| formula | space group | system | method | remark | result |
|---|---|---|---|---|---|
| amorphous InGaZnO₄ generated with a cooling rate of 270 K/ps | - | H atom (of a hydroxyl; nearest O at 0.978 and 1.89 Å; its O has In at 2.15 Å (which has 5 O), In at 2.18 Å (6 O), In at 2.43 Å (7 O)) at interstitial H (charge +1; as a hydroxyl; nearest metals In at 2.6 Å, In at 2.7 Å, In at 2.8 Å, Ga at 2.8 Å and Zn at 2.9 Å) | DFT (r2SCAN) | such values missed their lab check, which had only other elements; a learned potential made the glass; includes a lasting rearrangement of the glass | quadrupolar coupling C_Q(²H) 0.256 MHz; asymmetry parameter η of the electric field gradient tensor 0.04 |
| cerium-doped o-Hf₀.₂₅Zr₀.₇₅O₂ (Pbcn), dopant content 3.12% of cation sites | - | no applied stress, one SQS realization with cell contents Zr₂₄Hf₇CeO₆₄ | r2SCAN+rVV10 | - | Q_Bader(Ce), mean 2.43 e; Q_Bader(Zr), mean 2.70 e; Q_Bader(Hf), mean 2.74 e; Q_Bader(O), mean -1.35 e |
| H-passivated Si(100)-2×1 with each dimer atom bonded to one H | - | reaction Si-H* + SnCl4 → Si-Cl* + SnHCl3, surface cell area 1.18 nm² | optB88-vdW//r2SCAN+rVV10 | not checked against measurements | ΔE, separated reactants → adsorbed products -0.61 eV; overall reaction energy, separated reactants to separated products -0.24 eV; product desorption energy 0.37 eV |
| RhGa3 | Cmcm | r2SCAN structure, axes a < c < b | LAK + Boltzmann transport with a constant mean free path | the same calculation in r2SCAN missed its lab check | apparent carrier density 1/(e·abs(⟨RH⟩)) at 295 K 3.27 ×10²² cm⁻³; Hall-effect mobility at 295 K per nm of carrier mean free path 1.16 cm²/(V s) |